r2SCAN gives a vacancy of O in rhombohedral LaAlO3 (space group R-3c) (charge 0, atom: Al with 5 O at 1.88 to 1.90 Å, 1.9 Å from the defect) (remark: the vacancy's electrons may be shared out unevenly) a QTAIM atomic charge of Al in the ground state of 2.04 e and a Δq_Bader(Al) relative to the pristine bulk of -0.48 e. r2SCAN predicts that a nitrogen self-interstitial adjacent to a nitrogen self-interstitial in wurtzite aluminum nitride (space group No. 186) (charge -2, atom: Al with 5 N at 1.77 to 2.15 Å, 1.8 Å from the defect) has a QTAIM atomic charge of Al in the ground state of 2.41 e and a Δq_Bader(Al) relative to the pristine bulk of 0.01 e.